Calculated properties

## BaOsFeO6 (P-31m, trigonal)
SevenNet-l3i5 (machine-learned potential) results
V/N: 15.4 Å3/atom

## ordered Mg0.5Zn0.5Se (Pmn2_1, orthorhombic)
HSE06 hybrid DFT results
V/N: 24.7 Å3/atom